## bare m-ZrO₂(1̄11) surface, reaction Zr(OiPr)4* + 4 H* (on O) → Zr vacancy holding 4 H + Zr(OiPr)4(g) at a top Zr atom (originally bonded to 6 O), 1.33 nm² cell
HSE06-D3(BJ)//r2SCAN+rVV10 results
remark: not checked against measurements; a state may be metastable; the last uptake includes an O atom's return to its site
etch product desorption energy: 4.53 eV